Q: What does r2SCAN give for oxygen vacancy near the a-SiO2/a-InGaZnO4 interface (0.8 Å into the amorphous InGaZnO4 from interface 1, total charge +2, reaction: among the atoms of H in the O vacancy + H on a nearby anion, a step that breaks In-O, Zn-O, Zn-O, O-H and Si-H and forms Ga-O, In-O, Zn-O, O-H and Si-H) (remark: one path at one site in one model; a more direct path may be much lower; more than one step, with one saddle converged; the reactants have a lower arrangement; not checked against measurements)?
A: The activation energy of the forward reaction is 0.24 eV.

Q: What does PBEsol (partly with r2SCAN force constants) + T-matrix and Boltzmann transport give for Pb at the In position (PbIn) in zinc blende InP in F-43m (defects of charge +1 at 1 × 10²⁰ cm⁻³, no scattering by free electrons or holes) (remark: the same calculation in r2SCAN missed its lab check on dopants that give free carriers; the defect's scattering is probably a little low)?
A: The suppression of the phonon thermal conductivity at 300 K is 52 % and the increase in thermal resistivity at 300 K is 21 m K/kW.

Task: estimate the optB88-vdW//rev-vdW-DF2 result for the step in which adsorbed CoCl2 and adsorbed B react to give adsorbed CoCl and adsorbed BCl on Co(0001) (remark: the same calculation in rev-vdW-DF2 missed its lab check; the saddle is only one stage's, and another may be higher; a lower path, on which other bonds change too, may exist; DFT didn't follow the whole path).
Answer: activation barrier from reactants adsorbed at infinite separation 0.42 eV

Q: What does PBEsol give for boron incorporated interstitially at the coincidence phase boundary between (110)-oriented NiAl and (0001)-oriented ruthenium (A = 0.93 nm² per solute, coincidence lattice of 8:15 surface meshes, azimuthal rotation 30°, Ru strained by -0.2% and -2.2%) (remark: the same calculation in r2SCAN missed its lab check; an idealized interface, with no sites tried inside the Ru; the conductor would break within itself first)?
A: The free-surface minus interface segregation energy per solute atom (Rice-Wang, negative = embrittling), with the solute on the Ru fracture surface is 0.33 eV.

Task: estimate the HSE06 (partly with r2SCAN force constants) + T-matrix and Boltzmann transport result for Cl on O's site in MgO in Fm-3m (charge +1, no free-carrier scattering, 1e20 defects/cm³) (remark: the same calculation in r2SCAN missed its lab check on dopants that give free carriers; the defect's scattering is probably a little low).
Answer: suppression of the phonon thermal conductivity at 300 K 19 % and increase in thermal resistivity at 300 K 4.3 m K/kW

Task: estimate the optB88-vdW//r2SCAN+rVV10 result for H2 adsorbed on a full inhibitor layer of CF3COOH (bound by CF3COOH + OH* → C2O2F3* + H2O; 3.6 per nm²) on a-Al2O3 with a surface OH coverage of 7.2 per nm² (simulation cell cross-section 1.11 nm²) (remark: r2SCAN+rVV10 missed its lab check on layers' densities and losses; one patch of a glass that a learned potential made; the slab has a lower form).
Answer: molecular E_ads, negative for exothermic adsorption -0.15 eV

Task: estimate the r2SCAN + one-dimensional multiphonon theory with HSE06 coupling result for Os at the Zr position (OsZr) in monoclinic ZrO2 (N↑ − N↓ equivalent to 1 μB at q = -1 and 0 μB at q = -2) (remark: the carrier changes its orbital on the way; such values missed their lab check badly, and real capture can be far faster).
Answer: direct non-radiative multiphonon capture cross-section for electrons at 300 K, defect initially in charge state -1 3.8e-17 cm²

Q: What does HSE06-D3//r2SCAN+rVV10 give for GaMe3 adsorbed on bare rutile SnO2(110) (molecular adsorption, coverage 0.78 nm⁻²) (remark: not checked against measurements; depends on the slab's thickness; at best metastable, as a reacted form is lower in r2SCAN+rVV10)?
A: The adsorption energy, defined as E(adsorbate/surface) − E(surface) − E(free adsorbate) is -1.30 eV.